Simulation summary

crystal & space group & system & theory & remark & result \\
\hline
orthorhombic Rh$_{5}$Sn$_{3}$ & Cmmm & biaxial ε$_{∥}$ = -2.4%, (001) plane & HLE17 & - & DOS near E$_{F}$ (about ±0.2 eV) 0.699 states/eV per atom \\
hexagonal Zr$_{4}$ZnC$_{2}$Bi & P-6m2 & biaxial ε$_{∥}$ = +1%, (10-10) plane & GGA-PBEsol & - & DOS near E$_{F}$ (about ±0.2 eV) 0.585 states/eV per atom; E$_{strained}$ − E$_{unstrained}$ 1.720 meV per atom; mean in-plane stress σ$_{∥}$ (positive = tensile) 1.940 GPa \\
orthorhombic MgCd$_{3}$Se$_{3}$Te & Pmm2 & biaxial ε$_{∥}$ = -0.5%, (001) plane & HSE & - & DOS near E$_{F}$ (about ±0.2 eV) 0.036 states/eV per atom \\
TiPtGe & P4/nmm & +0.75% biaxial strain in the (001) plane & HSE & - & DOS near E$_{F}$ (about ±0.2 eV) 0.214 states/eV per atom \\
SnPt2STe4Se & Cm & +3% shear strain between [001] and [010] & HSE06+D3(BJ) & - & DOS near E$_{F}$ (about ±0.2 eV) 0.099 states/eV per atom \\
monoclinic In$_{4}$SbTe$_{3}$S & Cm & - & HSE & - & DOS near E$_{F}$ (about ±0.2 eV) 0.213 states/eV per atom \\
MnB4 & Immm & +1.2% biaxial strain in the (100) plane & GGA-PBEsol & - & DOS near E$_{F}$ (about ±0.2 eV) 0.167 states/eV per atom; spin polarization near E$_{F}$ -7.04 %; highest spin moment of any atom 0.524 Bohr magnetons; E$_{strained}$ − E$_{unstrained}$ 4.903 meV per atom; mean in-plane stress σ$_{∥}$ (positive = tensile) 8.965 GPa \\
tetragonal AgIn$_{6}$Sn & P4/mmm & - & r²SCAN+SOC & - & DOS near E$_{F}$ (about ±0.2 eV) 0.397 states/eV per atom \\
trigonal MoPt$_{3}$Si$_{5}$ & P3m1 & - & DFT-LDA & - & DOS near E$_{F}$ (about ±0.2 eV) 0.493 states/eV per atom \\
orthorhombic Co$_{5}$SnAs$_{2}$ & Immm & - & PBEsol+SOC & - & DOS near E$_{F}$ (about ±0.2 eV) 1.112 states/eV per atom; highest spin moment of any atom 0.577 Bohr magnetons; largest orbital moment magnitude on any atom 0.056 Bohr magnetons \\
B2 CoGa & Pm-3m & - & r²SCAN & - & DOS near E$_{F}$ (about ±0.2 eV) 0.621 states/eV per atom; mean magnitude of the group velocity on the Fermi surface 2.642 10⁵ m/s \\
orthorhombic Ru$_{2}$Ir$_{3}$Ag$_{3}$ & Pmm2 & - & GGA-PBEsol & - & DOS near E$_{F}$ (about ±0.2 eV) 1.306 states/eV per atom \\
cubic HfAgZn$_{2}$ & Fm-3m & - & r²SCAN & - & DOS near E$_{F}$ (about ±0.2 eV) 0.428 states/eV per atom; mean magnitude of the group velocity on the Fermi surface 5.645 10⁵ m/s; G$_{VRH}$ 39.88 GPa; Young's modulus E in the Hill approximation 107.6 GPa; single-crystal elastic constant C11 147.3 GPa; single-crystal elastic constant C12 103.7 GPa \\
Ba4NiP & P2/m & on the lattice of Ba4PtP & r²SCAN & - & DOS near E$_{F}$ (about ±0.2 eV) 0.646 states/eV per atom \\
tetragonal Co$_{3}$AgAl$_{4}$ & P4/mmm & 1.5 GPa & HSE12s & doubtful: the k-mesh, or the interpolation on it, may be too coarse & DOS near E$_{F}$ (about ±0.2 eV) 0.236 states/eV per atom \\
cubic CoAgAl$_{2}$ & Fm-3m & 2.5 GPa & SCAN & - & DOS near E$_{F}$ (about ±0.2 eV) 0.562 states/eV per atom; mean magnitude of the group velocity on the Fermi surface 5.296 10⁵ m/s \\
UNi2P2 & I4/mmm & +2.25% uniaxial strain along [110] & rev-vdW-DF2 & doubtful: the average over energy may be far from the value at the Fermi level itself, and can even change the other way & DOS near E$_{F}$ (about ±0.2 eV) 1.289 states/eV per atom \\
tetragonal Pd$_{3}$Ag$_{2}$ & P4/mmm & biaxial ε$_{∥}$ = -1%, (001) plane & r²SCAN & - & DOS near E$_{F}$ (about ±0.2 eV) 0.724 states/eV per atom; E$_{strained}$ − E$_{unstrained}$ 1.163 meV per atom; mean in-plane stress σ$_{∥}$ (positive = tensile) -1.443 GPa \\
hexagonal V$_{2}$MoTiN$_{4}$ & P-6m2 & - & HSE & - & DOS near E$_{F}$ (about ±0.2 eV) 0.377 states/eV per atom; G$_{VRH}$ 219.1 GPa; Young's modulus E in the Hill approximation 544.3 GPa; single-crystal elastic constant C11 580.1 GPa; single-crystal elastic constant C12 233.8 GPa; single-crystal elastic constant C13 184.5 GPa \\
monoclinic Zr$_{2}$Ta$_{2}$NbRu & C2/m & - & v2-sregTM & - & DOS near E$_{F}$ (about ±0.2 eV) 0.816 states/eV per atom \\
orthorhombic La$_{4}$AsTe$_{3}$ & Cmmm & - & HSE & - & DOS near E$_{F}$ (about ±0.2 eV) 0.425 states/eV per atom \\
tetragonal Fe$_{2}$PdB$_{2}$ & P4/mbm & - & PBEsol+SOC & - & DOS near E$_{F}$ (about ±0.2 eV) 0.726 states/eV per atom; highest spin moment of any atom 1.796 Bohr magnetons; largest orbital moment magnitude on any atom 0.032 Bohr magnetons \\
ZrTiIr6 & Fm-3m & - & revTPSS & - & DOS near E$_{F}$ (about ±0.2 eV) 0.729 states/eV per atom \\
rhombohedral Co$_{3}$CuAl$_{3}$ & R3m & under uniaxial strain of +3% in the [0001] direction, other dimensions fixed & HSE & - & DOS near E$_{F}$ (about ±0.2 eV) 0.334 states/eV per atom; spin polarization near E$_{F}$ -25.56 %; highest spin moment of any atom 2.092 Bohr magnetons \\
orthorhombic WMn$_{2}$B$_{4}$ & Immm & biaxial ε$_{∥}$ = +1.5%, (010) plane & r²SCAN & - & DOS near E$_{F}$ (about ±0.2 eV) 0.327 states/eV per atom; spin polarization near E$_{F}$ -20.10 %; highest spin moment of any atom 2.390 Bohr magnetons \\
Pt2In & Fm-3m & at 15 GPa & HSE & - & DOS near E$_{F}$ (about ±0.2 eV) 0.173 states/eV per atom; mean magnitude of the group velocity on the Fermi surface 14.29 10⁵ m/s; ΔH relative to P63/mmc 457.5 meV per atom \\
tetragonal NbBAsO & P4/nmm & - & SCAN+rVV10 & - & DOS near E$_{F}$ (about ±0.2 eV) 0.417 states/eV per atom \\
WC-type NbN & P-6m2 & +3% shear strain between [11-20] and [1-100] & r²SCAN & - & DOS near E$_{F}$ (about ±0.2 eV) 0.079 states/eV per atom; E$_{strained}$ − E$_{unstrained}$ 6.065 meV per atom; shear component of the stress tensor 6.026 GPa \\
monoclinic As$_{2}$Te$_{5}$ & C2/m & biaxial ε$_{∥}$ = -1%, (100) plane & HSE06+D3(BJ) & - & DOS near E$_{F}$ (about ±0.2 eV) 0.032 states/eV per atom \\
monoclinic AgSnBi$_{2}$Te$_{4}$ & P2/m & 4 GPa & WC & - & DOS near E$_{F}$ (about ±0.2 eV) 0.565 states/eV per atom \\
tetragonal In$_{2}$AsAl$_{2}$P$_{5}$ & I-4m2 & - & OFR2 & doubtful & DOS near E$_{F}$ (about ±0.2 eV) 0.097 states/eV per atom \\
monoclinic Sn$_{2}$TiTe$_{6}$ & C2/m & - & rev-vdW-DF2 & - & DOS near E$_{F}$ (about ±0.2 eV) 0.634 states/eV per atom \\